Calculated properties

r2SCAN+rVV10 run on Bi15TlO8F32 [P1] finished: formation energy = -2.36 eV/atom
r2SCAN run on Mo2CuZn2Ge [C2/m] finished: formation energy = 0.01 eV/atom
r2SCAN run on ReWVNb3B4 [Pm] finished: formation energy = -0.68 eV/atom
r2SCAN run on Al3FeZr2 [R-3m] finished: formation energy = -0.50 eV/atom
r2SCAN run on Mg2Ag2O3 [R-3m] finished: formation energy = -1.70 eV/atom
r2SCAN run on AlCd2AgS4 [P-6m2] finished: formation energy = -0.70 eV/atom
r2SCAN+rVV10 run on LiN3O4·2H2O [C2/c] finished: formation energy = -0.73 eV/atom
r2SCAN run on ordered RhIn0.5Ga0.5 [P4/mmm] finished: formation energy = -0.62 eV/atom
r2SCAN+rVV10 run on SnInI3 [Pnma] finished: formation energy = -0.51 eV/atom
PBEsol run on Sc2SiS [P63/mmc] finished: formation energy = -1.30 eV/atom
r2SCANh run on Ge15TeO32 [C2] finished: formation energy = -1.70 eV/atom
r2SCAN+rVV10 run on TaIn6Ni12Te12 [P21/m] finished: formation energy = -0.24 eV/atom